Calculated properties

CoAl3O6 in Ia-3
functional: hybrid DFT (HSE06)
calculated minimum direct energy gap: 4.39 eV